DFT results

According to TM, a (100)-oriented surface of β-SiZr [Cmcm] (5.6 Å thick film) has a WF of 3.9 eV.

According to GGA-PBEsol, the (110) surface of Cs2TcBr6 [Fm-3m] (7.4 Å film) has a WF of 5.3 eV.

According to TASK, a (110)-oriented film of RhTa₄ (approximately 10 Å thick, {310} in cubic notation, with niobium replacing the outermost tantalum) has a WF of 3.2 eV.

According to TM, the (0001) surface of RhPt2Al4 [R-3m] (13.7 Å film) has a WF of 4.2 eV.

According to TM, a (110)-oriented surface of IrRhSnZn [F-43m] (11.0 Å thick film) has a WF of 4.9 eV.

At the r²SCAN level, a (010)-oriented surface of C₅Mo₂Si₃ [Imm2] (15.3 Å thick film) shows a WF of 5.1 eV.

At the GGA-PBEsol level, a (110)-oriented surface of C₅Ta₃Zr₂ [I4/mmm] (9.1 Å thick film) shows a WF of 3.6 eV.

At the v2-sregTM level, a (101)-oriented surface of Al₃FeMn₂ [P4/mmm] (10.8 Å thick film) shows a WF of 4.2 eV.

At the r²SCAN+D3(BJ) level, a nanosheet of Se₄SnTi [C2/m] (1-layer) (remark: doubtful: the cells may differ in a second way, such as a distortion that only some of them made, so their differences needn't come from the stated change) shows a WF of 6.0 eV.

At the GGA-PBEsol level, the (110) surface of NbRhCuIn [F-43m] (6.7 Å film) shows a WF of 4.5 eV.

According to r²SCAN, a (11-20)-oriented surface of C₂CrTaV [R3m] (8.9 Å thick film) (remark: doubtful) has a WF of 3.9 eV.

According to r²SCAN, a (010) film of Sc6Au5Ag (about 7 Å thick ({110} on the underlying cubic axes), with Li for the outermost Au) has a WF of 3.5 eV.